Compound	Case	Method	Remark	Initial-state Ga 1s core-level shift (CLS) from the mean Ga binding energy in the defect-free film [eV]	Initial-state ΔBE(Ga 1s) vs. the same atom without the defect [eV]
amorphous InGaZnO4	Ga atom (bonded to 4 O; 3.67 Å from the defect) at an O vacancy (charge 0; the missing O was bonded to 1 Ga and 3 Zn; nearest metals Zn at 1.7 Å, Zn at 1.8 Å, Ga at 1.8 Å, Zn at 2.6 Å and In at 3.4 Å)	r2SCAN	not checked against measurements; a learned potential made the glass; with the core hole its sign may differ	-0.20	-0.11